Computed values

the second transition state in the aqueous cleavage of the In-As bond of In(OH)2(H2O)-AsH2 (a cluster model of InAs) by OH⁻, 1 further explicit water, etchant at 1 mol/L, hydrolysis; at this point: H transfer / ωB97M-V/SMD//B3LYP-D4 / In-As Wiberg bond order (bond to the leaving group) 0.03 / intrinsic atomic orbital charge on the central In 1.56 e / intrinsic atomic orbital charge on the leaving As -0.38 e